DFT results

gaseous RuF5, name: ruthenium pentafluoride by ωB97X-D3(BJ) → shortest Ru-F distance (center to ligand) 1.778 Å, longest Ru-F distance (center to ligand) 1.825 Å, smallest F-Ru-F angle 89 degrees, largest F-Ru-F angle 164 degrees
gaseous RuF3(NH2), name: amidotrifluororuthenium by ωB97X-D3(BJ) (remark: a ground state's spin is unsure) → shortest Ru-F distance (center to ligand) 1.850 Å, longest Ru-F distance (center to ligand) 1.878 Å, Ru-N distance 1.915 Å, smallest F-Ru-F angle 92 degrees, largest F-Ru-F angle 175 degrees, smallest F-Ru-N angle 88 degrees